Compound, Case, Method, Remark, Result
an O vacancy with added 2 F near the interface of amorphous HfO2 on amorphous InGaZn4O7, 0.2 Å into the amorphous HfO2 from interface 1, HISS, one site in one model; not checked against measurements, binding energy (positive if bound) relative to 2 free F atoms (charge 0 before and after) 11.89 eV
"O-deficient site (V_O) with 2 F added, close to the a-Al₂O₃/a-InGaZnO₄ interface", 2.0 Å into the a-Al₂O₃ from interface 2, HSE06, one site in one model; a lower structure may be missing; not checked against measurements, binding energy (positive if bound) relative to 2 free F atoms (Fermi level at the VBM of amorphous InGaZnO4) 3.59 eV; binding energy (positive if bound) relative to 2 free F atoms (Fermi level at mid-gap of amorphous InGaZnO4) 6.22 eV; binding energy (positive if bound) relative to 2 free F atoms (Fermi level at the CBM of amorphous InGaZnO4) 8.84 eV
model 2 of an O vacancy with added 2 F near the a-SiO₂/a-InGaZnO₄ interface, 3.2 Å into the a-InGaZnO₄ from interface 1, r2SCAN, one site in one model; includes a wider rearrangement of the stack; not checked against measurements, binding energy (positive if bound) relative to 2 free F atoms (charge 0 before and after) 10.13 eV; binding energy (positive if bound) relative to 2 free F atoms (Fermi level at the CBM of amorphous InGaZnO4) 10.13 eV
an O vacancy with added 2 F near the interface of amorphous HfO2 on amorphous In2O3, 1.3 Å into the amorphous In2O3 from interface 1, HSE06, one site in one model; a nearby site is lower; a lower state of another sort isn't counted; a lower structure may be missing; not checked against measurements, binding energy (positive if bound) relative to 2 free F atoms (Fermi level at the VBM of amorphous In2O3) 3.59 eV; binding energy (positive if bound) relative to 2 free F atoms (Fermi level at mid-gap of amorphous In2O3) 5.63 eV; binding energy (positive if bound) relative to 2 free F atoms (Fermi level at the CBM of amorphous In2O3) 7.67 eV